Calculated properties

Within HSE06 hybrid DFT, a vanadium-for-titanium substitution in trigonal HfTiSi (P31m) (substitution level 1/9) is found to have a near-Fermi-level density of states (DOS, window half-width ≈ 0.4 eV) of 0.367 states/eV per atom. Within r2SCAN meta-GGA, a magnesium-for-tin substitution (MgSn) in paolovite (Pd₂Sn) (substitution level 1/8) is found to have a near-Fermi-level density of states (DOS, window half-width ≈ 0.4 eV) of 0.307 states/eV per atom. Within r2SCAN meta-GGA, a neutral palladium antisite on the platinum site (PdPt) in orthorhombic Mg₂PtPd (Cmmm) (32-atom simulation cell) is found to have a near-Fermi-level density of states (DOS, window half-width ≈ 0.4 eV) of 0.237 states/eV per atom. Within DFT-LDA, orthorhombic PdCu₅ (Cmmm) is found to have a near-Fermi-level density of states (DOS, window half-width ≈ 0.4 eV) of 0.309 states/eV per atom. Co substituting for Ir (site 2 of 2) in RuIr3 (I4/mmm) (1 in 24) was studied in HSE06 hybrid DFT, where its near-Fermi-level density of states (DOS, window half-width ≈ 0.4 eV) equals 0.631 states/eV per atom, its spin polarisation in the vicinity of the Fermi level equals -1.89 %, its net spin magnetisation per cell equals 2.743 Bohr magnetons and its largest local magnetic moment (spin contribution) equals 2.364 Bohr magnetons. monoclinic Ti₈GaC₄ (C2/m) was studied in HSEsol+SOC, where its near-Fermi-level density of states (DOS, window half-width ≈ 0.4 eV) equals 0.402 states/eV per atom. trigonal Ta₁₅BiGa₈C₈ (P3m1) was studied in AM05, where its near-Fermi-level density of states (DOS, window half-width ≈ 0.4 eV) equals 0.359 states/eV per atom. A mercury-for-gallium substitution (HgGa) in hexagonal Mg₂Cu₃Ga (P6₃/mmc) (substitution level 1/6) was studied in r2SCAN+SOC, where its near-Fermi-level density of states (DOS, window half-width ≈ 0.4 eV) equals 0.277 states/eV per atom. SrCa3Hf4Sb8 (R-3m) was studied in DFT (PBEsol), where its near-Fermi-level density of states (DOS, window half-width ≈ 0.4 eV) equals 0.258 states/eV per atom and its excess enthalpy over a mechanical mixture of R3̄m CaHfSb₂ and R3̄m SrHfSb₂ equals 4.405 meV atom⁻¹. A cobalt-for-iridium substitution (CoIr) in orthorhombic IrNiCu₂Al₄ (Cmm2) (substitution level 1/4) was studied in DFT (PBEsol), where its near-Fermi-level density of states (DOS, window half-width ≈ 0.4 eV) equals 0.293 states/eV per atom. A manganese-for-ruthenium substitution (MnRu) (next to 3 Al, 1 Co, 7 Cu and 3 Ru) in rhombohedral Ru₂CoCu₄Al (R3m) (substitution level 1/8) was studied in DFT-LDA, where its near-Fermi-level density of states (DOS, window half-width ≈ 0.4 eV) equals 0.800 states/eV per atom, its spin polarisation in the vicinity of the Fermi level equals -18.08 %, its net spin magnetisation per cell equals 11.29 Bohr magnetons and its largest local magnetic moment (spin contribution) equals 3.168 Bohr magnetons. A neutral vacancy on the silicon sublattice (VSi) in hexagonal MgScAu₂Si₂ (P6̄m2) (24-atom simulation cell) was studied in N12, where its near-Fermi-level density of states (DOS, window half-width ≈ 0.4 eV) equals 0.365 states/eV per atom. A neutral vacancy on the iridium sublattice (VIr) in rhombohedral Sr₂Ir₃Rh (R3̄m) (24-atom simulation cell) was studied in DFT (PBEsol), where its near-Fermi-level density of states (DOS, window half-width ≈ 0.4 eV) equals 1.018 states/eV per atom. Within HSE12s, a neutral vacancy on the tin sublattice (VSn) (site 1 of 5) in monoclinic PdAu₃Cu₃Sn₅ (Cm) (36-atom simulation cell) (remark: doubtful: a label or description may not fit the structure that was computed) is found to have a near-Fermi-level density of states (DOS, window half-width ≈ 0.4 eV) of 0.348 states/eV per atom. A neutral vacancy on the ruthenium sublattice (VRu) in tetragonal TaRuCo₂ (I4/mmm) (32-atom simulation cell) was studied in vdW-DF-cx, where its near-Fermi-level density of states (DOS, window half-width ≈ 0.4 eV) equals 1.188 states/eV per atom. A neutral vacancy on the tantalum sublattice (VTa) in hexagonal LaTa₆Sn₆ (P6/mmm) (26-atom simulation cell) was studied in r2SCAN+SOC, where its near-Fermi-level density of states (DOS, window half-width ≈ 0.4 eV) equals 0.460 states/eV per atom. A neutral palladium antisite on the cobalt site (PdCo) in tetragonal La₂CoPdC (P4/mmm) (30-atom simulation cell) was studied in HSEsol, where its near-Fermi-level density of states (DOS, window half-width ≈ 0.4 eV) equals 0.383 states/eV per atom. tetragonal Sr₂Ir₄AlGe₃ (P4̄m2) was studied in HSE03, where its near-Fermi-level density of states (DOS, window half-width ≈ 0.4 eV) equals 0.363 states/eV per atom. ZrCuGeAs (P4/nmm) was studied in AM05, where its near-Fermi-level density of states (DOS, window half-width ≈ 0.4 eV) equals 0.223 states/eV per atom. orthorhombic Ta₅Rh (Cmmm) was studied in r2SCAN meta-GGA, where its near-Fermi-level density of states (DOS, window half-width ≈ 0.4 eV) equals 0.746 states/eV per atom. A neutral Mg vacancy (site 3 of 3) in Mg5In4Ga (P4/mmm) (40-atom cell) was studied in DFT (PBEsol), where its near-Fermi-level density of states (DOS, window half-width ≈ 0.4 eV) equals 0.391 states/eV per atom. monoclinic Ca₃Cu₂Al₇ (C2/m) was studied in SG4, where its near-Fermi-level density of states (DOS, window half-width ≈ 0.4 eV) equals 0.386 states/eV per atom. Within DFT (PBEsol), a neutral calcium antisite on the aluminum site (CaAl) (next to 10 Al) in triclinic CaRhAl₁₁ (P1̄) (26-atom simulation cell) is found to have a near-Fermi-level density of states (DOS, window half-width ≈ 0.4 eV) of 0.398 states/eV per atom. Within WC, a silicon-for-tin substitution (SiSn) in NiAs-type AuSn (6.25% Si-doped) is found to have a near-Fermi-level density of states (DOS, window half-width ≈ 0.4 eV) of 0.333 states/eV per atom. Sc substituting for Ba (10-fold site) in BaIrO3 (C2/c) (1 in 6) was studied in DFT (PBEsol), where its near-Fermi-level density of states (DOS, window half-width ≈ 0.4 eV) equals 0.563 states/eV per atom. Ag3As2O8 (P-1) was studied in OFR2, where its near-Fermi-level density of states (DOS, window half-width ≈ 0.4 eV) equals 0.327 states/eV per atom. Within HSE06 hybrid DFT, a tantalum-for-zirconium substitution (TaZr) in cubic ZrPdNiSn (F4̄3m) (substitution level 1/8) is found to have a near-Fermi-level density of states (DOS, window half-width ≈ 0.4 eV) of 0.309 states/eV per atom. Within LAK, a neutral vacancy on the carbon sublattice (VC) in hexagonal W₂Cr₂CN₃ (P6̄m2) (32-atom simulation cell) is found to have a near-Fermi-level density of states (DOS, window half-width ≈ 0.4 eV) of 0.497 states/eV per atom. Within BEEF-vdW, orthorhombic Ag₇In₂Ga₂Sn (Cmmm) is found to have a near-Fermi-level density of states (DOS, window half-width ≈ 0.4 eV) of 0.315 states/eV per atom. Within DFT-LDA, Nb substituting for Ag in α′-Ag3In (Pm-3m) (1 in 24) is found to have a near-Fermi-level density of states (DOS, window half-width ≈ 0.4 eV) of 0.333 states/eV per atom. Within r2SCAN meta-GGA, alpha-yttrium trialuminide is found to have a near-Fermi-level density of states (DOS, window half-width ≈ 0.4 eV) of 0.307 states/eV per atom. cubic Y₂IrRh (Fm3̄m) was studied in r2SCAN+SOC, where its near-Fermi-level density of states (DOS, window half-width ≈ 0.4 eV) equals 0.372 states/eV per atom.